First-principles data

AlScYN₃ [Imm2], uniaxial [001] strain of +1.2% by GGA-PBEsol => directionally averaged hole effective mass (harmonic mean) 0.386 m_e, ΔE vs. the undeformed cell 1.795 meV per atom, σ (uniaxial, tension positive) 4.274 GPa
cubic TiBaO₃, ε_biax = +2.4% in the (001) plane by GGA-PBE => directionally averaged hole effective mass (harmonic mean) 1.181 m_e, ΔE vs. the undeformed cell 12.95 meV per atom, average in-plane stress (σ_xx + σ_yy)/2 (tensile > 0) 6.502 GPa
AlGa₃P₂Sb₂ [Pmm2] by GGA-PBEsol (remark: doubtful: the gap is so narrow that the bands may be inverted) => directionally averaged hole effective mass (harmonic mean) 0.094 m_e
zinc-blende SiGe [F-43m], +1.5% biaxial strain in the (001) plane, other dimensions held by GFN1-xTB (tight binding) => directionally averaged hole effective mass (harmonic mean) 0.197 m_e, ΔE vs. the undeformed cell 5.263 meV per atom, average in-plane stress (σ_xx + σ_yy)/2 (tensile > 0) 2.331 GPa